Computed values

## HfO2/GaAs(110) interface, mean line of the regular Ga atoms inside the GaAs in a stack
HSE06 ΔSCF results
remark: one small model of the interface
difference of the Ga 2p binding energy from that of gaseous GaCl3 (the solid's counted from the valence band maximum of GaAs, and the gas's from the vacuum level): -9.64 eV

## SiO2 on the polar faces of Al0.25Ga0.75N, mean line of the regular Ga atoms inside the Al0.25Ga0.75N in a stack
PBEsol ΔSCF on HSE06 geometries results
remark: one small model of the interface
difference of the Ga 2p binding energy from that of gaseous GaCl3 (the solid's counted from the valence band maximum of Al0.25Ga0.75N, and the gas's from the vacuum level): -10.31 eV

## amorphous SiO2 on the (001) surface of β-Ga2O3, mean line of the regular Ga atoms inside the β-Ga2O3 in a stack
PBEsol ΔSCF on HSE06 geometries results
remark: one small model of the interface
difference of the Ga 2p binding energy from that of gaseous GaCl3 (the solid's counted from the valence band maximum of β-Ga2O3, and the gas's from the vacuum level): -10.53 eV

## coherently strained In0.5Ga0.5P on GaAs(001), mean line of the regular Ga atoms inside the In0.5Ga0.5P in a stack
r2SCAN ΔSCF on HSE06 geometries results
remark: one small model of the interface; the alloy is an ordered stand-in; includes this model's interface dipole
difference of the Ga 2p binding energy from that of gaseous GaCl3 (the solid's counted from the valence band maximum of GaAs, and the gas's from the vacuum level): -9.27 eV

## amorphous SiO2 on amorphous InGaZnO4 (model 2), mean line of the regular Ga atoms inside the amorphous InGaZnO4 in a stack
r2SCAN ΔSCF on HSE06 geometries results
remark: one small model of the interface
difference of the Ga 2p binding energy from that of gaseous GaCl3 (the solid's counted from the valence band maximum of amorphous InGaZnO4, and the gas's from the vacuum level): -10.40 eV

## Al2O3-covered, cation-terminated In0.5Ga0.5As(001), mean line of the regular Ga atoms inside the In0.5Ga0.5As in a stack
r2SCAN ΔSCF on HSE06 geometries results
remark: one small model of the interface; the alloy is an ordered stand-in
difference of the Ga 2p binding energy from that of gaseous GaCl3 (the solid's counted from the valence band maximum of In0.5Ga0.5As, and the gas's from the vacuum level): -9.33 eV

## Al2O3 on the Ga-terminated GaAs(001) surface, mean line of the regular Ga atoms inside the GaAs in a stack
r2SCAN ΔSCF on HSE06 geometries results
remark: one small model of the interface
difference of the Ga 2p binding energy from that of gaseous GaCl3 (the solid's counted from the valence band maximum of GaAs, and the gas's from the vacuum level): -9.40 eV

## amorphous HfO2 on amorphous InGa3Zn2O8, mean line of the regular Ga atoms inside the amorphous InGa3Zn2O8 in a stack
PBEsol ΔSCF on HSE06 geometries results
remark: one small model of the interface
difference of the Ga 2p binding energy from that of gaseous GaCl3 (the solid's counted from the valence band maximum of amorphous InGa3Zn2O8, and the gas's from the vacuum level): -10.03 eV

## coherently strained Al0.25Ga0.75As on GaAs(001), mean line of the regular Ga atoms inside the Al0.25Ga0.75As in a stack
HSE06 ΔSCF results
remark: one small model of the interface; the alloy is an ordered stand-in; includes this model's interface dipole
difference of the Ga 2p binding energy from that of gaseous GaCl3 (the solid's counted from the valence band maximum of GaAs, and the gas's from the vacuum level): -9.64 eV

## pseudomorphic In0.5Ga0.5As on InP(001), mean line of the regular Ga atoms inside the In0.5Ga0.5As in a stack
HSE06 ΔSCF results
remark: one small model of the interface; the alloy is an ordered stand-in
difference of the Ga 2p binding energy from that of gaseous GaCl3 (the solid's counted from the valence band maximum of In0.5Ga0.5As, and the gas's from the vacuum level): -9.56 eV